With harmonic transition-state theory on RPBE//rev-vdW-DF2, we obtain for conversion of the ring species cyclo[CCH(O)CH2CH2CCHCH2CH2]* to cyclo[CCCH2CH2CCH(O)CH2CH2]* with release of H* onto Ir(100) a log10(kf/s⁻¹) at 200 °C of 11.4, a log10(kf/s⁻¹) at 300 °C of 11.7, a log10(kf/s⁻¹) at 400 °C of 11.9 and a log10 of the reverse rate constant in s⁻¹ at 300 °C, per site at unit coverages of 6.7. With harmonic transition-state theory on r2SCAN+rVV10//rev-vdW-DF2, we obtain for the reaction HCOOH* → HCO* + OH* on Rh(111) precovered with 2.5 Me-amd per nm² (1.57 nm² cell, Me-amd: N,N'-dimethylacetamidinate) (remark: the same calculation in rev-vdW-DF2 missed its lab check on clean surfaces' barriers; the barrier may be too high, as the path starts above the reactants' lowest state; the slab's lower magnetic state isn't used) a log10(kf/s⁻¹) at 200 °C of 7.8, a log10(kf/s⁻¹) at 300 °C of 8.3, a log10(kf/s⁻¹) at 400 °C of 8.8 and a log10 of the reverse rate constant in s⁻¹ at 300 °C, per site at unit coverages of 6.8. With harmonic transition-state theory on r2SCAN+rVV10//rev-vdW-DF2, we obtain for the CH3CH2CH2CH2* → CH3CH2CH2CH* + H* step on a θ-CuAl2(101) slab with mixed Al/Cu termination (remark: the same calculation in rev-vdW-DF2 missed its lab check on barriers) a log10(kf/s⁻¹) at 200 °C of 0.9, a log10(kf/s⁻¹) at 300 °C of 3.0, a log10(kf/s⁻¹) at 400 °C of 4.5 and a log10 of the reverse rate constant in s⁻¹ at 300 °C, per site at unit coverages of 6.5. Calculations on the elementary step Ru(acac)2(CO)2* → Ru(acac)2(CO)* + CO* on Ru(0001) with 15.7 Zn nm⁻² preadsorbed (1.59 nm² cell, acac: acetylacetonate) with harmonic transition-state theory on rev-vdW-DF2 (remark: this method missed its lab check on clean surfaces' barriers; may be too fast, as any rise to the separated fragments isn't counted) yield a log10(kf/s⁻¹) at 200 °C of -5.8, a log10(kf/s⁻¹) at 300 °C of -2.6, a log10(kf/s⁻¹) at 400 °C of -0.4 and a log10 of the reaction probability per gas-surface collision at 300 °C of -17.2. With harmonic transition-state theory on RPBE//rev-vdW-DF2, we obtain for the reaction MoH2(EtCp)2* → MoH2(cyclo[C(CH2CH2)CHCHCHCH])(EtCp)* + H* on Mo(110) precovered with 9.1 NH per nm² (1.75 nm² cell) (remark: the layer rearranges into a higher form than its reference, and a lower one may exist; an adsorbate's ring lies on the surface, and has nearly left its metal; the layer has a lower arrangement that the search missed; the program warned about an electronic state; may be too fast, as any rise to the separated fragments isn't counted; the reactant is unbound in this method, so this means little) a log10(kf/s⁻¹) at 200 °C of -3.3, a log10(kf/s⁻¹) at 300 °C of -0.7 and a log10(kf/s⁻¹) at 400 °C of 1.2. With harmonic transition-state theory on RPBE//rev-vdW-DF2, we obtain for the reaction Al(CH3CH(CH2)CH3)(Cp)* → Al(Cp)* + CH3CH(CH2)CH3* on Al/Cu-terminated η2-CuAl(001) (axes b < c < a) a log10(kf/s⁻¹) at 200 °C of 8.8, a log10(kf/s⁻¹) at 300 °C of 9.5, a log10(kf/s⁻¹) at 400 °C of 10.0 and a log10 of the reverse rate constant in s⁻¹ at 300 °C, per site at unit coverages of 4.1. With harmonic transition-state theory on rev-vdW-DF2, we obtain for the reaction AlH(Cp)* → Al(Cp)* + H* on Al-terminated D023-ZrAl3(110) (remark: this method missed its lab check on barriers) a log10(kf/s⁻¹) at 200 °C of 11.1, a log10(kf/s⁻¹) at 300 °C of 11.4, a log10(kf/s⁻¹) at 400 °C of 11.7 and a log10 of the reverse rate constant in s⁻¹ at 300 °C, per site at unit coverages of 11.7. Calculations on the reaction Al(C2H5)2(EtCp)* → Al(C2H5)(EtCp)* + C2H5* on Al-terminated NiAl(100) with harmonic transition-state theory on optB88-vdW//rev-vdW-DF2 (remark: the same calculation in rev-vdW-DF2 missed its lab check on barriers; an adsorbate's ring lies on the surface, and has nearly left its metal) yield a log10(kf/s⁻¹) at 200 °C of 7.5, a log10(kf/s⁻¹) at 300 °C of 8.5, a log10(kf/s⁻¹) at 400 °C of 9.2 and a log10 of the reverse rate constant in s⁻¹ at 300 °C, per site at unit coverages of 4.3. With harmonic transition-state theory on rev-vdW-DF2, we obtain for the surface reaction CH3C(O)CHCHCHCH(ads) + O(ads) → CH2C(O)CHCHCHCH(ads) + OH(ads) on Pt(111) (remark: this method missed its lab check on barriers; the barrier may be too low, as DFT didn't follow the whole path) a log10(kf/s⁻¹) at 200 °C, per site at unit coverages of 1.3, a log10(kf/s⁻¹) at 300 °C, per site at unit coverages of 3.1, a log10(kf/s⁻¹) at 400 °C, per site at unit coverages of 4.3 and a log10 of the reverse rate constant in s⁻¹ at 300 °C, per site at unit coverages of 3.3. Calculations on the reaction Hf(MeCp)2(NH2)* → Hf(MeCp)(NH2)* + (MeCp)* on Hf/N-terminated HfN(100) with harmonic transition-state theory on rev-vdW-DF2 (remark: this method missed its lab check on barriers; only an estimate, as no saddle converged) yield a log10(kf/s⁻¹) at 200 °C of 11.6, a log10(kf/s⁻¹) at 300 °C of 12.0, a log10(kf/s⁻¹) at 400 °C of 12.2 and a log10 of the reverse rate constant in s⁻¹ at 300 °C, per site at unit coverages of 5.1. With harmonic transition-state theory on r2SCAN+rVV10//rev-vdW-DF2, we obtain for the decomposition of the NO adsorbate to N and O adatoms on mixed Si/Ti-terminated Ti5Si3(0001) (remark: the same calculation in rev-vdW-DF2 missed its lab check on barriers; run without spin, with rev-vdW-DF2's change with spin added; the program warned about an electronic state) a log10(kf/s⁻¹) at 200 °C of 10.8, a log10(kf/s⁻¹) at 300 °C of 11.2 and a log10(kf/s⁻¹) at 400 °C of 11.4. With harmonic transition-state theory on RPBE//rev-vdW-DF2, we obtain for the reaction Co(acac)2* → Co(acac)* + acac* on Si-terminated CoSi2(111) precovered with 5.4 Cl per nm² (1.49 nm² cell, acac: acetylacetonate) (remark: a lower path may have been missed; DFT didn't follow the whole path; may be too fast, as any rise to the separated fragments isn't counted) a log10(kf/s⁻¹) at 200 °C of 12.0, a log10(kf/s⁻¹) at 300 °C of 12.3, a log10(kf/s⁻¹) at 400 °C of 12.5 and a log10 of the reactive sticking coefficient at 300 °C, neglecting site blocking by the layer of -7.7. With harmonic transition-state theory on RPBE//rev-vdW-DF2, we obtain for the reaction Al(N(CH3)2)2(acac)* → Al(N(CH3)2)(acac)* + N(CH3)2* on Al-terminated Ni2Al3(10-11) (acac: acetylacetonate) a log10(kf/s⁻¹) at 200 °C of 9.6, a log10(kf/s⁻¹) at 300 °C of 10.3, a log10(kf/s⁻¹) at 400 °C of 10.8, a log10 of the reverse rate constant in s⁻¹ at 300 °C, per site at unit coverages of 7.3 and a log10 of the reaction probability per gas-surface collision at 300 °C of -1.3. With harmonic transition-state theory on RPBE//rev-vdW-DF2, we obtain for the decomposition of SiH3CH3* to SiH2CH3* + H* over silicon-terminated NiSi2(111) with preadsorbed nickel (15.6 atoms/nm²) (lateral cell area: 1.15 nm²) a log10(kf/s⁻¹) at 200 °C of 11.1, a log10(kf/s⁻¹) at 300 °C of 11.3, a log10(kf/s⁻¹) at 400 °C of 11.4, a log10 of the reverse rate constant in s⁻¹ at 300 °C, per site at unit coverages of 13.1 and a log10 of the reaction probability per gas-surface collision at 300 °C of 0.0. With harmonic transition-state theory on optB88-vdW//rev-vdW-DF2, we obtain for the reaction Al(C2H5)(EtCp)* → Al(C2H5)* + (EtCp)* on Al/Ir-terminated IrAl(110) (remark: the same calculation in rev-vdW-DF2 missed its lab check on barriers; an adsorbate's ring lies on the surface, and has nearly left its metal) a log10(kf/s⁻¹) at 200 °C of 10.0, a log10(kf/s⁻¹) at 300 °C of 10.7 and a log10(kf/s⁻¹) at 400 °C of 11.1. Calculations on the reaction hfac* + HI* → Hhfac* + I* on Cu(111) (Hhfac: hexafluoroacetylacetone (enol), hfac: hexafluoroacetylacetonate) with harmonic transition-state theory on RPBE//rev-vdW-DF2 (remark: the path may rise further; only an estimate, as no saddle converged) yield a log10(kf/s⁻¹) at 200 °C, per site at unit coverages of 7.3, a log10(kf/s⁻¹) at 300 °C, per site at unit coverages of 8.2, a log10(kf/s⁻¹) at 400 °C, per site at unit coverages of 8.8 and a log10 of the reverse rate constant in s⁻¹ at 300 °C, per site at unit coverages of -5.3.